DFT results

VNbSe<sub>4</sub> (space group P-6m2, #187), +0.8% biaxial strain in the (0001) plane / PBE+D3(BJ) / calculated band gap 0.00 eV
Ta2NbW2C5 (space group C2/m) / DFT-r2SCAN / calculated band gap 0.00 eV
Sc6C5N (space group C2/m) / DFT (LDA) / calculated band gap 0.00 eV
PbSn (space group P2/c, #13) / DFT (LDA) / calculated band gap 0.00 eV
Al₂LuYO₆ (space group P-3m1, trigonal) / PBE0@PBE / calculated band gap 6.18 eV
Ge2SnO4 (space group Pbam) / DFT-PBEsol / calculated band gap 1.40 eV
Cs<sub>2</sub>HgO<sub>2</sub> (space group I4/mmm, #139), +1% biaxial strain in the (001) plane / PBE0@PBE / calculated band gap 4.30 eV
ScInGaN<sub>3</sub> (space group P3m1, #156) / GW (G0W0@LDA) / calculated band gap 2.61 eV